Simulation summary

SnSi3C2Ge2 (Pmm2)
functional: GGA-PBE
remark: doubtful: it includes the strain energy of another functional's geometry
formation energy: 0.42 eV atom⁻¹

TaHfS2Se2 (P3m1)
functional: PBE+D3(BJ)
formation energy: -1.13 eV atom⁻¹

Ta2S5 (Cmmm, no. 65)
functional: MACE-MPA-0 (machine-learned potential)
softest optical mode frequency at q = 0 (negative if unstable): -116.6 1/cm

MnFePtNi (P4mm, no. 99), (110)-plane biaxial strain: -0.8%
functional: GGA-PBEsol
electronic density of states near the Fermi level (within about 0.2 eV): 0.779 states/eV per atom
mean Fermi velocity ⟨v_F⟩: 3.422 10⁵ m/s
spin polarization near the Fermi level: -37.29 %
largest atomic spin magnetic moment: 3.401 μ_B
elastic strain energy: 1.457 meV per atom
mean in-plane stress σ_∥ (positive = tensile): -2.240 GPa

B8N7As (Fmm2, no. 42)
functional: GFN1-xTB (tight binding)
average volume per atom: 9.8 Å³ per atom

InI (F-43m, no. 216)
functional: LDA
remark: doubtful: it includes the strain energy of another functional's geometry
energy difference ΔE with respect to the Cmcm phase: 264.3 meV per atom

wurtzite MgTe, (0001)-plane biaxial strain: +1.5%
functional: MACE-MPA-0+D3(BJ) (machine-learned potential)
remark: without LO-TO splitting
highest phonon wavenumber at q = 0 (without LO–TO splitting): 244 1/cm

SiGe (Cc, no. 9), -3% biaxial (010) strain at constant perpendicular cell length
functional: GGA-PBEsol
remark: doubtful
elastic strain energy: 25.95 meV per atom

In3GaSe4 (P3m1), -2% biaxial strain in the (0001) plane
functional: PBE+D3(BJ)
elastic strain energy: 6.167 meV per atom
mean in-plane stress σ_∥ (positive = tensile): -1.776 GPa

RuNbO4 (Cmmm, no. 65), fixed VNbO4 cell
functional: GGA-PBE
net magnetization: 0.15 μB per atom

LiBiSe2 (R-3m, no. 166)
functional: PBE0@PBE
computed bandgap: 1.97 eV

RbYMo2O6 (P4/mmm, no. 123)
functional: PET-OMat-S (machine-learned potential)
K_0: 155 GPa

Zr6CoAl2 (P-62m, no. 189), uniaxially strained by +4.5% along [11-20], zero transverse strain
functional: PET-OMat-S (machine-learned potential)
elastic strain energy: 18.40 meV per atom
longitudinal stress in uniaxial tension (+) or compression (−): 6.273 GPa

W2Sn2Se7Te (P3m1, no. 156)
functional: rev-vdW-DF2
density: 7.519 g/cm3
average nearest-neighbour interatomic distance: 2.673 angstrom
length of lattice vector a: 3.561 angstrom
lattice parameter c: 25.85 angstrom
mean Sn-site bond distance (CN = 6): 2.723 angstrom

BaI2 (R-3m)
functional: optB88-vdW
softest optical mode frequency at q = 0 (negative if unstable): 26.64 1/cm

TaNbS5 (Imma, no. 74)
functional: MACE-MPA-0 (machine-learned potential)
formation energy: -0.61 eV atom⁻¹

h-BN (P63/mmc), -2.25% biaxial strain in the (0001) plane, other dimensions held
functional: rev-vdW-DF2
computed bandgap: 3.69 eV
experiment: unstrained BN (hexagonal, P63/mmc): band gap = 5.8 eV (direct)

SnCd2SeTe2 (Imm2, no. 44)
functional: SevenNet-0 (machine-learned potential)
G_VRH: 16.33 GPa
Hill-averaged Young's modulus: 43.63 GPa
Hill-averaged Poisson ratio: 0.336
longitudinal acoustic velocity (polycrystalline average): 3.157 km/s
transverse sound velocity v_t of the polycrystalline aggregate: 1.571 km/s
Debye temperature from elastic constants: 172.1 K

Na2TaNbO6 (R3)
functional: MACE-MPA-0 (machine-learned potential)
G_VRH: 57.66 GPa
Hill-averaged Young's modulus: 147.4 GPa
elastic stiffness constant C11: 208.4 GPa
elastic stiffness constant C12: 68.79 GPa
elastic stiffness constant C13: 64.17 GPa
elastic stiffness constant C33: 186.8 GPa

Gd5Pd2In4 (Pbam, no. 55)
functional: PBE+U
largest atomic spin magnetic moment: 7.080 μ_B

Tl2PbSe3 (C2/m, no. 12)
functional: LDA
electronic density of states near the Fermi level (within about 0.4 eV): 0.443 states/eV per atom

Cu2ZnHfSe4 (I-4), +1% uniaxial strain along [001]
functional: GGA-PBEsol
m_e*: 0.51 mₑ

HfPtS4 (P2/m, no. 10), (100)-plane biaxial strain: -1.2%
functional: r²SCAN+rVV10
m_e*: 0.43 mₑ

Pb2NCl (R-3m, no. 166)
functional: SevenNet-0 (machine-learned potential)
average volume per atom: 23.4 Å³ per atom